Calculated properties

Si-rich a-SiN:H with 13 at.% H (Si52N56H16 model), reaction Si-Si + H2 → Si-H + H-Si of one molecule with one Si-Si bond, at one 2.37 Å bond picked as typical, with the attacked Si bonded to 2 N and 2 Si, and the leaving Si to 1 H, 2 N and 1 Si at angles of 100°, 114° and 119° to the bond by transition-state theory on r2SCAN+rVV10 (remark: not checked against measurements; the glass is a bond-switching model; other bonds change too; the highest of 2 saddles; a higher saddle may lie on the way; no tunnelling or back reaction) → common logarithm of the preexponential factor A in s⁻¹ (T = 25 °C, zero-point contribution included) 11.4, log10 of the rate constant in s⁻¹ from the pre-reaction complex at 400 °C -10.3, log10 of the number of reactions per bond per second at 400 °C when equilibrated with the gas at 1 bar -14.1, common logarithm of the preexponential factor A in s⁻¹ (T = 400 °C, zero-point contribution included) 11.1, log10 of the rate constant in s⁻¹ from the pre-reaction complex at 900 °C -1.4, log10 of the number of reactions per bond per second at 900 °C when equilibrated with the gas at 1 bar -5.2
borosilicate glass with an atomic ratio B:Si = 4:15 (modeled as Si30B8O72), reaction Si-O + HCl → Si-Cl + H-O of one molecule with one Si-O bond, site selected as typical, Si–O distance 1.62 Å, first shell of 4 O for the attacked Si and 2 Si for the leaving O, Si–O–Si = 130° by transition-state theory on r2SCAN+rVV10 (remark: not checked against measurements; the glass is a bond-switching model; the highest of 2 saddles; rough, as the saddle's unstable mode wasn't resolved; no tunnelling or back reaction) → common logarithm of the preexponential factor A in s⁻¹ (T = 900 °C, zero-point contribution included) 11.6
amorphous GeSe2, reaction Ge-Se + HCl → Ge-Cl + H-Se of one molecule with one Ge-Se bond, at one 2.5 Å bond picked for a low transition state, with the attacked Ge bonded to 3 Se, and the leaving Se to 2 Ge at an angle of 93° to the bond by transition-state theory on r2SCAN+rVV10 (remark: not checked against measurements; a learned potential made the glass; no tunnelling or back reaction) → common logarithm of the preexponential factor A in s⁻¹ (T = 25 °C, zero-point contribution included) 12.1, log10 of the rate constant in s⁻¹ from the pre-reaction complex at 400 °C 6.5, log10 of the number of reactions per bond per second at 400 °C when equilibrated with the gas at 1 bar 3.5, common logarithm of the preexponential factor A in s⁻¹ (T = 400 °C, zero-point contribution included) 11.5, log10 of the rate constant in s⁻¹ from the pre-reaction complex at 900 °C 8.5, log10 of the number of reactions per bond per second at 900 °C when equilibrated with the gas at 1 bar 4.5
PSG with a 1:8 P:Si atomic ratio (modeled as Si32P4O74), reaction Si-O + H2S → Si-SH + H-O of one molecule with one Si-O bond, site selected as typical, Si–O distance 1.62 Å, first shell of 4 O for the attacked Si and 2 Si for the leaving O, Si–O–Si = 148° by transition-state theory on r2SCAN+rVV10 (remark: not checked against measurements; the glass is a bond-switching model; no tunnelling or back reaction) → common logarithm of the preexponential factor A in s⁻¹ (T = 900 °C, zero-point contribution included) 12.9